Calculated properties

According to r2SCAN with spin–orbit coupling, CH6ClNO in Pbcm has a spin-splitting energy ΔE (VB) of 0.00 meV, a spin-splitting coefficient αVB of 0.00 eV Å, a spin-splitting energy ΔE (CB) of 0.00 meV and a SOC-induced spin-splitting parameter α (conduction band) of 0.00 eV Å. According to r2SCAN with spin–orbit coupling, rhombohedral ZnCeN2 in R-3m, rhombohedral has a spin-splitting energy ΔE (VB) of 0.00 meV, a spin-splitting coefficient αVB of 0.00 eV Å, a spin-splitting energy ΔE (CB) of 0.00 meV and a SOC-induced spin-splitting parameter α (conduction band) of 0.00 eV Å. According to r2SCAN with spin–orbit coupling, triclinic RbSeS2 in P1, triclinic has a spin-splitting energy ΔE (VB) of 48 meV, a spin-splitting energy ΔE (CB) of 4 meV and a SOC-induced spin-splitting parameter α (conduction band) of 0.20 eV Å. According to r2SCAN with spin–orbit coupling, monoclinic Cu3KS2 in C2/m, monoclinic has a spin-splitting energy ΔE (VB) of 0.00 meV, a spin-splitting coefficient αVB of 0.00 eV Å, a spin-splitting energy ΔE (CB) of 0.00 meV and a SOC-induced spin-splitting parameter α (conduction band) of 0.00 eV Å.